r2SCAN predicts that the CaGeO$_{3}$ (11$\bar{2}$0) surface (R$\bar{3}$) (7.7 Å thick) has an electron affinity of 2.88 eV.